Simulation summary

Al_Si substitutional impurity at the Y3Si5(0001)∥Si(111) interface (0.65×10¹⁴ per cm²) was studied in r2SCAN meta-GGA (remark: an idealized interface; this method failed its lab check), where its Schottky barrier height change for electrons relative to the clean interface equals 0.12 eV. Within HSE06 hybrid DFT, arsenic impurity on the Si site at the C49 TiSi2(010)/Si(001) interface (1.69×10¹⁴ per cm²) (remark: an idealized interface; the same calculation in r2SCAN failed its lab check) is found to have a Schottky barrier height change for electrons relative to the clean interface of 0.10 eV. Sc in place of Ti at the interface of C49-TiSi2(021) on Si(110) (0.6×10¹⁴ per cm²) was studied in r2SCAN meta-GGA (remark: an idealized interface; this method failed its lab check), where its Schottky barrier height change for electrons relative to the clean interface equals 0.00 eV. Sb in place of Si at the interface of Er3Si5(11-21) on Si(001) (0.42×10¹⁴ per cm²) was studied in r2SCAN meta-GGA (remark: a nearly equal site gives another shift; an idealized interface; this method failed its lab check), where its Schottky barrier height change for electrons relative to the clean interface equals -0.09 eV. Within r2SCAN meta-GGA, F interstitial at the NiSi/Si interface with NiSi(100) ∥ Si(111) (1.3×10¹⁴ per cm²) (remark: another sort of site lies lower; an idealized interface; this method failed its lab check) is found to have a Schottky barrier height change for electrons relative to the clean interface of 0.08 eV. Within r2SCAN meta-GGA, Si_Ge substitutional impurity at the NiGe(212)∥Ge(001) interface (0.78×10¹⁴ per cm²) (remark: the Fermi level reaches a band edge; an idealized interface; this method failed its lab check) is found to have a Schottky barrier height change for electrons relative to the clean interface of 0.01 eV. Within HSE06 hybrid DFT, B_Si substitutional impurity at the TiSi(001)∥Si(111) interface (1.95×10¹⁴ per cm²) (remark: another sort of site lies lower; a lone dopant may differ; an idealized interface; the same calculation in r2SCAN failed its lab check) is found to have a Schottky barrier height change for electrons relative to the clean interface of 0.51 eV. Se in place of As at the interface of TiN(001) on In0.5Ga0.5As(001) (1.44×10¹⁴ per cm²) was studied in r2SCAN meta-GGA (remark: the Fermi level reaches a band edge; an idealized interface; this method failed its lab check on Si and Ge), where its Schottky barrier height change for electrons relative to the clean interface equals 0.19 eV.